- Cu3FeSe4 (P-43m), Al_Fe, on 1 of 4 sublattice sites: PBEsol substitution energy -1.0 eV
- TaIrSi (Pnma), Hf_Ta, on 1 of 8 sublattice sites: HSE06 (remark: doubtful: it includes the strain energy of another functional's geometry) substitution energy -0.7 eV
- Ca2Pt7GaSi3 (I-4m2), La_Ca, on 1 of 4 sublattice sites: HSE06 substitution energy -0.7 eV
- MgCdSSe (P4/mmm), Ga_Mg, on 1 of 8 sublattice sites: MACE-MPA-0 (machine-learned potential) substitution energy 1.6 eV
- Ti8C4O3 (C2/m), S_C (site 3 of 3), on 1 of 8 sublattice sites: r2SCAN+SOC (remark: doubtful: it includes the strain energy of another functional's geometry) substitution energy 0.4 eV
- Y2Rh3PdGa4 (C222), Zr_Y, on 1 of 6 sublattice sites: PBEsol substitution energy 1.1 eV
- ScGaAl (P-6m2), Hf_Sc, on 1 of 12 sublattice sites: r²SCAN (remark: doubtful) substitution energy 0.5 eV
- PtSeTe (C2/m), vanadium replacing Pt (next to 6 Se), on 1 of 12 sublattice sites: MACE-MPA-0 (machine-learned potential) (remark: doubtful: it includes the strain energy of another functional's geometry) substitution energy -0.2 eV
- RhCo2Ag (P3m1), Ni_Co (next to 9 Co and 3 Rh), on 1 of 18 sublattice sites: PBEsol substitution energy 0.1 eV
- Y3Sc4N7 (R-3m), Sr_Y (site 1 of 2), on 1 of 9 sublattice sites: SevenNet-0 (machine-learned potential) substitution energy 2.8 eV
- Y4CuSn8 (Pmm2), Hf_Y (site 3 of 4), on 1 of 8 sublattice sites: vdW-DF2 (remark: doubtful: it includes the strain energy of another functional's geometry) substitution energy 1.6 eV
- CdI2-type silicon disulfide (P-3m1), Cd_Si, on 1 of 9 sublattice sites: LDA (remark: doubtful: it includes the strain energy of another functional's geometry) substitution energy 2.9 eV
- Mn2SnS4 (Cmmm), P_S (5-fold site), on 1 of 16 sublattice sites: PBEsol substitution energy 1.5 eV
- CdSiP2 (cadmium silicon phosphide) (I-42d), Sb_Cd, on 1 of 8 sublattice sites: PET-OMAD-S (machine-learned potential) substitution energy 2.0 eV
- Zr2WMoS8 (Pm), Hf_Zr (site 2 of 2), on 1 of 8 sublattice sites: rVV10 substitution energy 0.1 eV
- Hf10VSnSb4 (C2), Zr_Hf (6-fold site), on 1 of 20 sublattice sites: r2SCAN+SOC (remark: doubtful: it includes the strain energy of another functional's geometry) substitution energy -0.3 eV
- Ca2AgAl7 (P4mm), Li substituting for Ag, 1 in 4: r²SCAN substitution energy 0.6 eV
- FeB (iron monoboride) (Cmcm), Be_Fe, on 1 of 12 sublattice sites: r²SCAN substitution energy 1.0 eV
- Ti4N2AsSb (P-6m2), Ge substituting for As, 1 in 4: PBEsol substitution energy 0.7 eV
- BaNi2P2O8 (R-3), Sn_P, on 1 of 8 sublattice sites: HSE06 (remark: not the ground state; doubtful: it includes the strain energy of another functional's geometry) substitution energy 7.7 eV
- BaNiRuGe2 (I-4m2), Fe_Ru, on 1 of 5 sublattice sites: r²SCAN substitution energy 1.2 eV
- Cd3HgSe2Te2 (Pm), Sb substituting for Se (next to 3 Cd and 1 Hg), 1 in 8: MS-B86bl (remark: doubtful: it includes the strain energy of another functional's geometry) substitution energy 1.6 eV
- Hg2Zn3Se5 (Cm), Cd substituting for Zn (site 1 of 3), 1 in 9: LDA (remark: doubtful: it includes the strain energy of another functional's geometry) substitution energy 0.2 eV
- Rh (rhodium) (Fm-3m), Sc_Rh, on 1 of 27 sublattice sites: HSE06 (remark: doubtful: it includes the strain energy of another functional's geometry) substitution energy -2.7 eV